formula	symmetry	theory	electron effective mass [m0]
orthorhombic Ti$_{2}$N$_{2}$O	Cmc2$_{1}$	GGA-PBEsol	0.91